Computed values

Within r2SCAN+U, Mg<sub>2</sub>MnO<sub>4</sub>V (No. 166) is found to have a theoretical smallest valence-to-conduction band separation at the same k-point of 1.99 eV.
Within DFT-r2SCAN, BiLaSiV<sub>3</sub> (No. 25) is found to have a D<sub>calc</sub> of 7.04 g cm⁻³, a ΔE vs. competing phases of 186 meV/atom, an E<sub>coh</sub> of 4.74 eV atom⁻¹ and a density of states at the Fermi level of 0.58 per eV per atom.
Within DFT-r2SCAN, AlCo<sub>5</sub>Si<sub>2</sub> (No. 166) is found to have a magnetic moment per atom of 0.69 μB per atom.
TaMoO (P21) was studied in DFT-r2SCAN, where its average volume per atom equals 14.4 A^3/atom.
ordered In<sub>0.25</sub>Al<sub>0.75</sub>N (No. 4) was studied in DFT-r2SCAN, where its D<sub>calc</sub> equals 4.55 g cm⁻³, its ΔE vs. competing phases equals 16 meV/atom and its E<sub>coh</sub> equals 5.27 eV atom⁻¹.
Within DFT-r2SCAN, AlMnSi (No. 129) is found to have an average volume per atom of 11.9 A^3/atom.
Within r2SCAN+rVV10, AlBiGe (No. 9) is found to have a theoretical bandgap energy of 0.00 eV.
Within DFT-r2SCAN, MgScTiS4 (Imma) is found to have a D<sub>calc</sub> of 2.80 g cm⁻³, a ΔE vs. competing phases of 44 meV/atom, an E<sub>coh</sub> of 4.99 eV atom⁻¹ and a density of states at the Fermi level of 0.24 per eV per atom.
BeO<sub>3</sub>Si (No. 12) was studied in DFT-r2SCAN, where its average volume per atom equals 7.6 A^3/atom.
Fe<sub>4</sub>O<sub>8</sub>SiZn (No. 44) was studied in r2SCAN+U, where its D<sub>calc</sub> equals 5.08 g cm⁻³ and its ΔE vs. competing phases equals 94 meV/atom.
Within DFT-r2SCAN, CN<sub>3</sub>Ti<sub>4</sub> (No. 221) is found to have a shear elastic modulus of 211 GPa and an elastic modulus (E) of 509 GPa.
BBe<sub>2</sub>CN (No. 59) was studied in DFT-r2SCAN, where its shear elastic modulus equals 159 GPa and its elastic modulus (E) equals 373 GPa.